First-principles data

formula	space group	method	result
CaEu2AsBr3	P4/mmm	r²SCAN+rVV10	shortest Ca–As bond length 3.00 Å; shortest Eu–Br bond length 3.00 Å
K3Y3TeS8	#166	r²SCAN+rVV10	shortest Te–S bond length 2.68 Å; shortest Y–S bond length 2.74 Å; shortest K–S bond length 3.17 Å
LiSmP4O12	C2/c	r2SCAN	shortest P–O bond length 1.49 Å; shortest Li–O bond length 1.95 Å; shortest Sm–O bond length 2.35 Å
ScAuAl2	#63	r2SCAN	shortest Au–Al bond length 2.53 Å; shortest Sc–Al bond length 3.01 Å
GdCmZr2O7	#74	r2SCAN	shortest Zr–O bond length 2.09 Å; shortest Gd–O bond length 2.27 Å; Cm–O nearest-neighbor distance 2.33 Å
MgRh6Ge4	#187	r2SCAN	shortest Rh–Ge bond length 2.43 Å; shortest Mg–Rh bond length 3.04 Å
Li3Tl3ZnBr8	#166	r²SCAN+rVV10	shortest Zn–Br bond length 2.65 Å; shortest Li–Br bond length 2.73 Å; shortest Tl–Br bond length 3.27 Å
RbLiNbBr6	#163	r²SCAN+rVV10	shortest Nb–Br bond length 2.58 Å; shortest Li–Br bond length 2.69 Å; shortest Rb–Br bond length 3.37 Å
ZrTi2V	#123	r2SCAN	shortest Ti–V bond length 2.75 Å; shortest Zr–Ti bond length 3.02 Å
Sr3SnN	#65	r²SCAN+rVV10	shortest Sr–N bond length 2.55 Å; shortest Sn–Sn distance 3.22 Å
Y2NiCoO6	R-3	r²SCAN+U	shortest Co–O bond length 1.88 Å; shortest Ni–O bond length 2.00 Å; shortest Y–O bond length 2.23 Å
RuOsP4	P2/m	r2SCAN	shortest P–P distance 2.24 Å; shortest Ru–P bond length 2.35 Å; shortest Os–P bond length 2.36 Å
C36H36N2O3Zn	#5	r²SCAN+rVV10	shortest H–C bond length 1.08 Å; shortest C–O bond length 1.29 Å; shortest N–C bond length 1.32 Å; shortest C–C distance 1.35 Å; shortest Zn–O bond length 1.94 Å
CuMnP2Se6	#5	r²SCAN+rVV10	shortest P–Se bond length 2.19 Å; shortest Cu–Se bond length 2.56 Å; shortest Mn–Se bond length 2.64 Å
potassium hexafluorotantalate (KTaF6)	#132	r2SCAN	shortest Ta–F bond length 1.90 Å; shortest K–F bond length 2.60 Å
NbSeS	P-3m1	r²SCAN+rVV10	shortest Nb–S bond length 2.48 Å; shortest Nb–Se bond length 2.61 Å
MnAgZn2	#123	r2SCAN	shortest Mn–Zn bond length 2.70 Å; shortest Ag–Zn bond length 2.77 Å
Na3Mn3USe8	#166	r2SCAN	shortest Mn–Se bond length 2.63 Å; shortest U–Se bond length 2.76 Å; shortest Na–Se bond length 2.99 Å
Na6I5Cl	#12	r²SCAN+rVV10	shortest Na–Cl bond length 2.94 Å; shortest Na–I bond length 3.12 Å
As5Te7I	#8	r²SCAN+rVV10	shortest As–Te bond length 2.64 Å; shortest As–I bond length 2.68 Å
SrRhPdSi2	#119	r2SCAN	shortest Pd–Si bond length 2.44 Å; shortest Rh–Si bond length 2.44 Å; shortest Sr–Si bond length 3.25 Å
CuVO3F	#2	r²SCAN+U	shortest V–O bond length 1.62 Å; shortest Cu–O bond length 1.90 Å; shortest Cu–F bond length 1.94 Å
Sc2HfIn	#11	r2SCAN	shortest Hf–Hf distance 2.97 Å; shortest Sc–In bond length 3.02 Å; shortest Sc–Hf bond length 3.05 Å
Ca2CoNbO6	P21/c	r²SCAN+U	shortest Co–O bond length 1.91 Å; shortest Nb–O bond length 1.97 Å; shortest Ca–O bond length 2.35 Å